DFT results

When B2GdOs (space group Pnma) is calculated with r²SCAN, the states at the Fermi level is 0.40 per eV per atom.
When Co4Ni5 (space group I4/mmm) is calculated with r²SCAN, the states at the Fermi level is 0.93 per eV per atom.
When AgAl5Fe4 (space group P4/mmm) is calculated with r²SCAN, the states at the Fermi level is 0.41 per eV per atom.
We ran r²SCAN on Nb7O9Sr (space group P4/mmm) and found that its states at the Fermi level is 0.23 per eV per atom.
When NiPt6V2 (space group Fmmm) is calculated with r²SCAN, the states at the Fermi level is 0.67 per eV per atom.
When CuFe4La3O15Sr2 (space group R-3m) is calculated with r²SCAN+U, the states at the Fermi level is 0.087 per eV per atom.
We ran r²SCAN on HfPd5Zn (space group P4/mmm) and found that its states at the Fermi level is 0.35 per eV per atom.
We ran r²SCAN on Au5Sr5Zn2 (space group C2/m) and found that its states at the Fermi level is 0.49 per eV per atom.
We ran r²SCAN on Ir3PtSb4Sr2 (space group P-4m2) and found that its states at the Fermi level is 0.46 per eV per atom.
When Ba3CaPt2O9 (space group P-3m1) is calculated with r²SCAN, the states at the Fermi level is 0.50 per eV per atom.
We ran r²SCAN on BaF7Zn2 (space group Cmmm) and found that its states at the Fermi level is 0.38 per eV per atom.
We ran r²SCAN+rVV10 on InLa3Se2 (space group Immm) and found that its states at the Fermi level is 0.29 per eV per atom.
When AlC2GaNb4 (space group P-6m2) is calculated with r²SCAN, the states at the Fermi level is 0.42 per eV per atom.
When CoIn3 (space group Pnma) is calculated with r²SCAN, the states at the Fermi level is 0.42 per eV per atom.
When CeNiSn3 (space group Cmmm) is calculated with r²SCAN, the states at the Fermi level is 0.35 per eV per atom.
When Sc3PdGe3 (space group C2/m) is calculated with r²SCAN, the states at the Fermi level is 0.41 per eV per atom.
We ran r²SCAN on BiSc7 (space group Fm-3m) and found that its states at the Fermi level is 1.02 per eV per atom.
When Ti2Al4C5 (space group R-3m) is calculated with r²SCAN, the states at the Fermi level is 0.18 per eV per atom.
When Au3Ti2Zr3 (space group P6_3/mcm) is calculated with r²SCAN, the states at the Fermi level is 0.69 per eV per atom.
When GaIn4Pt (space group I4_1/amd) is calculated with r²SCAN, the states at the Fermi level is 0.34 per eV per atom.
When Ge2ScZn2 (space group Cmcm) is calculated with r²SCAN, the states at the Fermi level is 0.24 per eV per atom.
We ran r²SCAN+U+rVV10 on Br8K3Mn2 (space group R-3m) and found that its states at the Fermi level is 0.57 per eV per atom.
When Ag3Br8Ni (space group C2/m) is calculated with r²SCAN+U+rVV10, the states at the Fermi level is 0.48 per eV per atom.
We ran r²SCAN+rVV10 on BaMgAs2 (space group Fmm2) and found that its states at the Fermi level is 0.034 per eV per atom.